Simulation summary

formula; space group; case; functional; remark; result
AlCu₂InO₄; Pmma, #51; point defect Mg_{Cu} (site 1 of 2), substituted fraction x = 1/8; r2SCAN+SOC; doubtful: it includes the strain energy of another functional's geometry; substitution energy -0.92 eV
ordered CaGa₀.₅Al₀.₅; Cmcm, #63; point defect Pb_{Ga}, substituted fraction x = 1/8; r2SCAN+SOC; -; substitution energy -0.04 eV
A15 Nb3Pt; Pm-3n; Ru substituting for Pt, 25% Ru; LDA+SOC; -; density of states within about 0.4 eV of the Fermi energy 0.972 states/eV per atom
beta-GaNaO₂; -; (010) facet, 10.8-Å-thick slab; BEEF-vdW; -; electron affinity (EA) 3.55 eV